According to PBEsol, neutral F in an interstitial position (F_i) in GaGeNaO4 (I-4, no. 82) (pure-element reservoirs, 35-atom supercell) has a formation enthalpy of -0.1 eV.
According to r2SCAN, a neutral Si-on-Ni antisite (Si_Ni) (site 3 of 3) in Ca2InNi4Si3 (P-4m2, no. 115) (pure-element reservoirs, 30-atom supercell) has a formation enthalpy of 0.6 eV.
At the PBEsol level, a neutral Pt-site vacancy (V_Pt) (site 4 of 4) in AuNb2Pt9 (P4/mmm, no. 123) (pure-element reservoirs, 24-atom supercell) shows a formation enthalpy of 1.7 eV.
According to r2SCAN, neutral N in an interstitial position (N_i) in AgGa4Zn5 (R-3m, no. 166) (pure-element reservoirs, 40-atom supercell) has a formation enthalpy of 0.9 eV.
According to r2SCAN, a neutral Nb vacancy in Hf3Ta2NbN6 (P3m1) (48-atom cell, from the pure elements) has a formation enthalpy of 3.0 eV.
According to SevenNet-l3i5 (machine-learned potential), a neutral Fe-on-Cu antisite (Fe_Cu) in CuFePt (Imm2, no. 44) (pure-element reservoirs, 27-atom supercell) (remark: doubtful: it relaxed to a cell whose proportions differ from the given one's by over 8%) has a formation enthalpy of -0.1 eV.
According to vdW-DF, a neutral Rh-on-Ga antisite (Rh_Ga) in GaLi2Rh (F-43m, no. 216) (pure-element reservoirs, 32-atom supercell) (remark: doubtful: it includes the strain energy of another functional's geometry) has a formation enthalpy of 1.2 eV.
At the HSE06 level, a neutral Ge-on-Ni antisite (Ge_Ni) (4-fold site) in AuCa2Ge4Ni3 (P-4m2, no. 115) (pure-element reservoirs, 30-atom supercell) shows a formation enthalpy of 0.0 eV.
At the vdW-DF3-opt1 level, a neutral Mo-on-Cu antisite (Mo_Cu) in CuMoTi (P4/nmm, no. 129) (pure-element reservoirs, 24-atom supercell) (remark: doubtful: it includes the strain energy of another functional's geometry) shows a formation enthalpy of 1.0 eV.
At the PBEsol level, a neutral Tl-site vacancy (V_Tl) in F7FrTl2 (Cmmm, no. 65) (pure-element reservoirs, 30-atom supercell) shows a formation enthalpy of 9.7 eV.
At the r2SCAN+SOC level, neutral interstitial Y (Y_i) in InSe4Y5 (I4/m, no. 87) (pure-element reservoirs, 30-atom supercell) (remark: doubtful: it includes the strain energy of another functional's geometry) shows a formation enthalpy of 4.8 eV.
According to HSE06, a neutral K-site vacancy (V_K) (7-fold site) in Br3CuK2 (Pnma, no. 62) (pure-element reservoirs, 48-atom supercell) (remark: doubtful: it includes the strain energy of another functional's geometry) has a formation enthalpy of 4.1 eV.
At the r2SCAN+D3(BJ)-ATM level, neutral O in an interstitial position (O_i) in TiW (R3, no. 146) (W-rich environment, 32 atoms per supercell) (remark: doubtful: it includes the strain energy of another functional's geometry) shows a formation enthalpy of -3.1 eV.
According to PBEsol, a neutral Al vacancy (next to 4 Al and 10 Mo) in Mo4Al3 (I4/mmm) (35-atom cell, Al-rich) has a formation enthalpy of 3.5 eV.
At the r2SCAN level, a neutral Sn-on-Cd antisite (Sn_Cd) (site 2 of 2) in Cd3S4Sn (P4/mmm, no. 123) (pure-element reservoirs, 32-atom supercell) shows a formation enthalpy of 0.8 eV.
At the r2SCAN level, a neutral Sn-on-Hg antisite (Sn_Hg) in Cu2HgS2Se2Sn (C2, no. 5) (pure-element reservoirs, 32-atom supercell) shows a formation enthalpy of 0.6 eV.
At the PBEsol level, a neutral Rh-site vacancy (V_Rh) in Rh6SbSn (Fm-3m, no. 225) (pure-element reservoirs, 32-atom supercell) shows a formation enthalpy of 1.6 eV.
At the HSE06 level, a neutral C-site vacancy (V_C) (site 2 of 3) in C3Nb3Ti (R3m, no. 160) (pure-element reservoirs, 28-atom supercell) (remark: doubtful: it includes the strain energy of another functional's geometry) shows a formation enthalpy of 1.6 eV.
At the optPBE-vdW level, a neutral Pt vacancy (next to 6 Se) in TiPt2SSe5 (P3m1) (36-atom cell, from the pure elements) (remark: doubtful: it includes the strain energy of another functional's geometry) shows a formation enthalpy of 2.7 eV.
According to PBEsol, a neutral In-on-Ga antisite (site 1 of 2) in InGaN2 (Amm2) (32-atom cell, from the pure elements) has a formation enthalpy of 1.2 eV.
According to optB88-vdW, a neutral Mo vacancy (site 2 of 2) in NbMo2Se2Te4 (P3m1) (36-atom cell, from the pure elements) (remark: doubtful: it includes the strain energy of another functional's geometry) has a formation enthalpy of 2.5 eV.
At the r2SCAN+D3(BJ) level, a neutral As-on-P antisite (As_P) in As2Ga3P (C2221, no. 20) (pure-element reservoirs, 24-atom supercell) (remark: doubtful: it includes the strain energy of another functional's geometry) shows a formation enthalpy of 0.1 eV.
At the PBEsol level, a neutral K-site vacancy (V_K) (4-fold site) in α-K3NiO2 (pure-element reservoirs, 24-atom supercell) shows a formation enthalpy of 0.6 eV.
At the r2SCAN level, a neutral Ni-on-Co antisite in CoNiCuSi (F-43m) (32-atom cell, from the pure elements) shows a formation enthalpy of -0.4 eV.
According to LDA, a neutral Ge-on-Si antisite (Ge_Si) (next to 4 Ge) in GeSi (R3, no. 146) (Ge-rich environment, 32 atoms per supercell) (remark: doubtful: it includes the strain energy of another functional's geometry) has a formation enthalpy of 0.2 eV.
According to optPBE-vdW, neutral interstitial Ag (Ag_i) in Ag4CaPd2 (I4/mmm, no. 139) (pure-element reservoirs, 28-atom supercell) has a formation enthalpy of 2.4 eV.
According to TM, a neutral Rh-on-P antisite (Rh_P) (9-fold site) in PRhTa (P31m, no. 157) (pure-element reservoirs, 27-atom supercell) (remark: doubtful: it includes the strain energy of another functional's geometry) has a formation enthalpy of 2.1 eV.
According to PBEsol, a neutral Ge-site vacancy (V_Ge) (site 1 of 2) in Ge5N8Zr (I-4, no. 82) (pure-element reservoirs, 28-atom supercell) has a formation enthalpy of 7.9 eV.
At the r2SCAN+D3(BJ)-ATM level, a neutral Ga-site vacancy (V_Ga) (site 3 of 3) in As2Ga3In2P3 (R3m, no. 160) (pure-element reservoirs, 40-atom supercell) (remark: doubtful) shows a formation enthalpy of 4.4 eV.
According to MACE-MPA-0 (machine-learned potential), neutral interstitial As (As_i) in As3CuIr4La2 (P-4m2, no. 115) (pure-element reservoirs, 30-atom supercell) has a formation enthalpy of 1.9 eV.
At the PBEsol level, a neutral Ge vacancy (5-fold site) in BaMg4Ge3 (P4/mmm) (32-atom cell, from the pure elements) shows a formation enthalpy of 1.8 eV.
At the HSE06 level, a neutral O-site vacancy (V_O) (6-fold site) in Fe3O3S2Sr2 (Pbam, no. 55) (pure-element reservoirs, 40-atom supercell) (remark: doubtful: it includes the strain energy of another functional's geometry) shows a formation enthalpy of 4.1 eV.